{"compound": "hexagonal C2 Ga1 Zr3", "space_group": "P6₃/mmc, #194", "method": "DFT-r2SCAN", "field gradient Vzz (Ga) [×10²¹ V/m²]": -16.9, "field gradient's asymmetry (Ga)": 0.00, "quadrupole coupling size (Ga) [MHz]": 69.8, "highest NQR line (Ga) [MHz]": 34.9, "field gradient Vzz (C) [×10²¹ V/m²]": 0.42, "field gradient's asymmetry (C)": 0.00}
{"compound": "orthorhombic Pd1 Sn3 Y4", "space_group": "Pmm2, #25", "method": "DFT-r2SCAN", "mean Bader charge (Y) [e]": 1.59, "mean Bader charge (Pd) [e]": -1.79, "mean Bader charge (Sn) [e]": -1.52}